Within PET-OMat-S (machine-learned potential), Mg8SSe4Te3 [P3m1] is found to have a lowest optical phonon frequency at Γ (imaginary shown as negative) of 19.15 cm⁻¹.
Pb2GeSiO8 [P3] was studied in SevenNet-l3i5 (machine-learned potential), where its lowest optical phonon frequency at Γ (imaginary shown as negative) equals -90.14 cm⁻¹.